formula, symmetry, system, method, remark, result
Ga4NP2As, Pmm2, "neutral As vacancy, 32-atom cell", AM05, -, theoretical electronic gap between occupied and empty levels 0.000 eV
TiTe₄, P4/mcc, "(110) slab, slab thickness = 18.2 Å", mBEEF, -, work function 4.66 eV
scandium oxide bromide, Pmmn, "2D sheet, 3-layer slab", rVV10, -, electron effective mass 1.13 m_0
Ru₃ZrHf₂Ge₂Si, Amm2, -, GGA-PBEsol, -, theoretical VBM–CBM gap 0.00 eV
Cu₄Ni₃, C2/m, "(100) slab, slab thickness = 16.1 Å", r2SCAN+rVV10, -, surface formation energy 2.53 J m-2
Sn₅Te₆, C2/m, -, GGA-PBEsol, -, bulk elastic modulus 35 GPa
Sr3TaNbO8, R3m, -, LDA, -, cell volume per atom 14.8 Å^3/atom
Mn2ZnO6, P-31m, "neutral Cu interstitial, 27-atom cell", r²SCAN, doubtful, largest displacement of a host atom 0.307 angstrom
InTeS, P2₁/c, "(010) slab, slab thickness = 10.4 Å", PBEsol+D3(BJ), -, IP 5.49 eV
RhFeBaAs₂, I4̄m2, "(100) slab, slab thickness = 6.0 Å", HSE06, -, net magnetic moment μ 0.52 μ_B/atom
CsGaH4, Pnma, "(100) surface, 14.8 Å film", vdW-DF-cx, -, electron affinity (EA) 0.93 eV
yttrium orthotantalate, I4₁md, "(100) slab, slab thickness = 10.4 Å", vdW-DF-cx, doubtful: it includes the strain energy of another functional's geometry, surface formation energy 1.07 J m-2
disodium hexachloropalladate, R3̄, "2D sheet, 4-layer slab", r2SCAN+D3(BJ), -, electron affinity (EA) 6.24 eV
Cr3Rh4, I4/mmm, "(100) surface, 5.3 Å film", r2SCAN+rVV10, doubtful: it includes the strain energy of another functional's geometry, surface formation energy 2.94 J m-2
InPd₄Ca₂Sb₃, P4̄m2, "neutral In on the Pd site (InPd) (site 3 of 3), periodic cell with 30 atoms", HSE06, -, D(E) averaged from about 0.4 eV below to about 0.4 eV above EF 0.370 states/eV per atom
ReWS₂Se₂, Cm, "2D sheet, 2-layer slab", r2SCAN+D3(BJ), -, D(E) averaged from about 0.2 eV below to about 0.2 eV above EF 0.450 states/eV per atom